DFT results

crystal & system & functional & remark & thermochemical threshold at 0 K [eV] \\
\hline
gas-phase dissociative electron attachment e⁻ + MoCl4(PMe3)2 → MoCl3(PMe3)2⁻ + Cl & - & r²SCAN-D4//ωB97X-D3(BJ) & not checked against measurements & 1.68 \\
the gas-phase dissociative ionization e⁻ + FeCp(CO)2 → FeCp(CO) + CO⁺ + 2 e⁻ & - & B2GP-PLYP-D3(BJ)//ωB97X-D3(BJ) & not checked against measurements; spin-contaminated & 16.29 \\
gas-phase EI fragmentation pathway OCH$_2$CF$_3$ + e⁻ → CF$_3$CH$_2$ + O⁺ + 2e⁻ & parent molecule: 2,2,2-trifluoroethoxyl radical & B2GP-PLYP-D3(BJ)//ωB97X-D3(BJ) & not checked against measurements & 17.40 \\
the gas-phase dissociative ionization e⁻ + SiH3(hmds) → SiH2(hmds) + H⁺ + 2 e⁻ & hmds: bis(trimethylsilyl)amido & ωB97M-V//ωB97X-D3(BJ) & not checked against measurements & 17.34 \\
the gas-phase ion-pair formation e⁻ + As(CF3) → As⁺ + CF3⁻ + e⁻ & - & CCSD(T)//ωB97X-D3(BJ) & not checked against measurements; an atom's spin-orbit lowering may be too small & 10.27 \\
the gas-phase dissociative electron attachment e⁻ + Rh(PF3)3 → Rh(PF3)2⁻ + PF3 & - & ωB97M-V//ωB97X-D3(BJ) & not checked against measurements & -1.14 \\
gas-phase dissociative ionization e⁻ + Cu(acac)(PF3) → Cu(acac) + PF3⁺ + 2 e⁻ & acac: acetylacetonato & r²SCAN-D4//ωB97X-D3(BJ) & not checked against measurements & 12.84 \\
gas-phase DEA channel Co(CO)$_2$(NO)(N$_2$) + e⁻ → Co(CO)(NO)(N$_2$)⁻ + CO & - & r²SCAN-D4//ωB97X-D3(BJ) & not checked against measurements; the double hybrid and the other functionals disagree & -0.13 \\
gas-phase dissociative ionization e⁻ + SnMeCl2 → SnMeCl⁺ + Cl + 2 e⁻ & - & PBE0-D3(BJ)//ωB97X-D3(BJ) & not checked against measurements & 11.02 \\
the gas-phase dissociative electron attachment e⁻ + BClBr2 → BBr2 + Cl⁻ & - & B2GP-PLYP-D3(BJ)//ωB97X-D3(BJ) & not checked against measurements & 1.46 \\
gas-phase ion-pair formation e⁻ + Se(NEtMe)(OH) → Se(OH)⁻ + NEtMe⁺ (rearranged) + e⁻ & - & ωB97M-V//ωB97X-D3(BJ) & not checked against measurements & 5.67 \\
formation of the BrF⁺/F⁻ ion pair in electron collisions with free BrF$_2$ molecules & - & r²SCAN-D4//ωB97X-D3(BJ) & not checked against measurements & 9.97 \\
dissociation of an isolated SbCl$_3$(NH$_3$) molecule into SbCl$_2$(NH$_3$) and Cl⁻ upon capture of a free electron & - & ωB97M-V//ωB97X-D3(BJ) & not checked against measurements & -0.15 \\
gas-phase dissociative ionization e⁻ + SiF3(OEt) → SiF2(OEt) + F⁺ + 2 e⁻ & - & CCSD(T)//ωB97X-D3(BJ) & not checked against measurements & 24.43 \\
polar dissociation of an isolated AsH$_2$(SH) molecule to AsH$_2$⁺ and SH⁻ by electron impact & - & B2GP-PLYP-D3(BJ)//ωB97X-D3(BJ) & not checked against measurements & 9.67 \\
the gas-phase dissociative ionization e⁻ + OMCTS → C8H23O4Si4 (SMILES [CH2][Si]1(C)O[Si](C)(C)O[Si](C)(C)O[Si](C)(C)O1) + H⁺ + 2 e⁻ & parent molecule: octamethylcyclotetrasiloxane & ωB97M-V//ωB97X-D3(BJ) & not checked against measurements & 17.79 \\
gas-phase dissociative electron attachment e⁻ + HfEtCl3 → HfCl3⁻ + C2H5 & - & ωB97M-V//ωB97X-D3(BJ) & not checked against measurements & 1.86 \\
gas-phase dissociative electron attachment e⁻ + SiH3(iBu) → SiH3⁻ + iBu & - & r²SCAN-D4//ωB97X-D3(BJ) & not checked against measurements & 2.00 \\
gas-phase dissociative ionization e⁻ + InCl2(OMe) → InCl2 + OCH3⁺ (rearranged) + 2 e⁻ & - & B2GP-PLYP-D3(BJ)//ωB97X-D3(BJ) & not checked against measurements & 10.05 \\
the gas-phase dissociative electron attachment e⁻ + Al(EtCp)Me2 → Al(EtCp)Me + CH3⁻ & - & PBE0-D3(BJ)//ωB97X-D3(BJ) & not checked against measurements & 3.24 \\
gas-phase dissociative electron attachment e⁻ + Si(iBu)Cl3 → Si(iBu)Cl2 + Cl⁻ & - & B2GP-PLYP-D3(BJ)//ωB97X-D3(BJ) & not checked against measurements & 1.19 \\
gas-phase dissociative ionization e⁻ + AlMeCl2 → AlMeCl⁺ + Cl + 2 e⁻ & - & r²SCAN-D4//ωB97X-D3(BJ) & not checked against measurements & 12.09 \\
formation of the NbF$_2$Cl$_2$⁺/Cl⁻ ion pair in electron collisions with free NbF$_2$Cl$_3$ molecules & - & PBE0-D3(BJ)//ωB97X-D3(BJ) & not checked against measurements & 7.72 \\
gas-phase ion-pair formation e⁻ + ReO3Me → ReO2Me⁺ + O⁻ + e⁻ & - & r²SCAN-D4//ωB97X-D3(BJ) & not checked against measurements & 14.14 \\